Simulation summary

With PBEsol on HSE06 geometries, we obtain for an O vacancy with added F (charge -1; 0.8 Å into the amorphous SiO2 from the interface at the Si face (0001) of 4H-SiC; nearest its centre are F at 1.0 Å, Si at 1.6 Å and Si at 1.9 Å) in a stack of SiO₂/4H-SiC structure with polar interfaces (remark: atoms' shifts narrowly missed their lab check; one small model of the interface; the passivant doesn't stay bonded at the defect) an initial-state C 1s binding-energy shift caused by the defect (one atom 3.3 Å from the defect's centre) of -0.75 eV, an initial-state Si 2p binding-energy shift caused by the defect (one atom 3.4 Å from the defect's centre) of -0.40 eV, an initial-state O 1s binding-energy shift caused by the defect (one atom 3.4 Å from the defect's centre) of -0.51 eV, an initial-state C 1s binding-energy shift caused by the defect (one atom 3.4 Å from the defect's centre) of -0.44 eV, an initial-state Si 2p binding-energy shift caused by the defect (one atom 3.8 Å from the defect's centre) of -0.82 eV and an initial-state O 1s binding-energy shift caused by the defect (one atom 4.1 Å from the defect's centre) of -0.36 eV.